Calculated properties

| Crystal | Space group | Case | Functional | Calculated energy gap [eV] | experimental value |
|---|---|---|---|---|---|
| RuNi$_2$Cu(11$\bar{2}$0) surface | P$\bar{6}$m2, hexagonal | 5.1 Å thin film | HSE06 | 0.00 | - |
| NaO2Cl | C2/c | (100) surface, 8.7 Å film | HSE12 | 5.21 | - |
| ilmenite-type ZnTiO3 | R-3 | - | PBEsol+U | 3.42 | band gap = 3.06 eV |
| Ca$_2$SCl$_2$ | R$\bar{3}$m, rhombohedral | - | HSE06+D3(BJ) | 4.83 | - |
| K4Li2AlGaP4 | I222 | - | HSEsol | 2.45 | - |
| Sc3SiSe | - | (100) film, about 15 Å thick (on the ordered crystal's own axes), with Ga for the outermost Sc | HSE06 | 0.00 | - |
| YTaO$_4$(110) surface | I4$_1$md, tetragonal | 12.2 Å thin film | HSE06 | 5.11 | bulk YTaO4 (phase not stated): optical gap = 5.2 eV (luminescence excitation spectrum) |
| Ga$_2$Al$_3$As$_3$Sb$_2$(010) surface | Imm2, orthorhombic | 8.3 Å thin film | HSE06 | 1.27 | - |
| wurtzite AlAs(11$\bar{2}$0) surface | P6$_3$mc, hexagonal | 18.0 Å thin film | LDA | 1.41 | bulk AlAs (F-43m): band gap = 2.16 eV (298 K) |
| CdSn$_4$Te$_5$(110) surface | I4, tetragonal | 7.0 Å thin film | HSE06 | 0.95 | - |
| α-RuP$_4$(010) surface | - | 4.7 Å thin film | HSEsol | 0.95 | bulk RuP4 (r, CdP4 type, P21/c): band gap = 0.38 eV (powder, 300 to 500 K, thermal gap, twice the resistivity activation energy, resistivity vs temperature) |
| BaMo$_3$Se$_3$ | P6$_3$/m, hexagonal | - | r2SCAN | 0.00 | - |
| K$_2$NH$_5$ | Cm, monoclinic | - | HSE06 | 4.74 | - |
| La$_2$Ni$_2$Ag(101) surface | P4/mbm, tetragonal | 11.8 Å thin film | r2SCAN | 0.00 | - |
| TiSn$_4$Se$_{10}$ | C2/m, monoclinic | 2D sheet, thickness 1 layer | r2SCAN+D3(BJ) | 0.35 | - |
| Mo$_8$Ru | I4/mmm, tetragonal | - | HISS | 0.00 | - |
| YScMn$_2$CSi$_2$(010) surface | Cm, monoclinic | 9.2 Å thin film | optB88-vdW | 0.00 | - |
| Ti$_4$NiZn | P4/mmm, tetragonal | - | PBEsol+DMFT | 0.00 | - |
| TaVCo | P4/nbm, tetragonal | - | LDA | 0.00 | - |
| ordered HgSe$_{0.4}$Te$_{0.6}$ | Imm2, orthorhombic | - | M06-SX | 0.00 | - |
| HfZrNbS6 | P312 | sheet, 2 layers | optB86b-vdW | 0.00 | - |
| tetragonal CaWO$_4$ | - | - | HSE06 | 5.83 | - |
| Nb$_2$AlCo$_5$ | C222, orthorhombic | - | PBEsol | 0.00 | - |
| SrZn$_3$ | Pmmn, orthorhombic | - | HSE06 | 0.00 | - |
| ZrMnGe(010) surface | Pnma, orthorhombic | 7.4 Å thin film | r2SCAN | 0.00 | - |
| AuAsTe4 | C2/m | - | HSE06 | 0.00 | - |
| ordered Mo$_{0.5}$W$_{0.5}$Ni$_4$ | P2/m, monoclinic | - | PBEsol+DMFT | 0.00 | - |
| Cu$_4$Ge | P4/nbm, tetragonal | - | rMS-RPBEl | 0.00 | - |
| CoNi | R-3m | (0001) surface, 8.0 Å film | HSE06 | 0.00 | - |
| BaZrP$_2$(11$\bar{2}$0) surface | R$\bar{3}$m, rhombohedral | 3.9 Å thin film | r2SCAN+SOC | 1.30 | - |
| PdNi$_3$(010) surface | C2/m, monoclinic | 7.7 Å thin film | LDA | 0.00 | - |
| AgCuF$_6$ | R$\bar{3}$, rhombohedral | - | HISS | 3.43 | - |